First-principles data

1. hexagonal YGaO3 [P63cm], wavelength: 213, thickness: 1000, diameter: 30, bias: 2, gap: HSE06, bands: semilocal, electron mobility: 100, hole mobility: 10, permittivity: 13.8: HSE06, with r²SCAN's spin-orbit correction (remark: with an input set by hand) calculated band gap in the photodiode 4.76 eV